Calculated properties

CsW2O6 (space group Fd-3m) (+2% biaxial strain in the (001) plane) was studied in PBE, where its volume equals 16.2 Å³ per atom.
Ni3Pt2Fe4Mn (space group Pm) (-0.5% axial strain in the [010] direction) was studied in PBE, where its longest distance from Ni to its first shell of neighbours equals 2.692 Å and its mean transverse strain equals 0.131 %.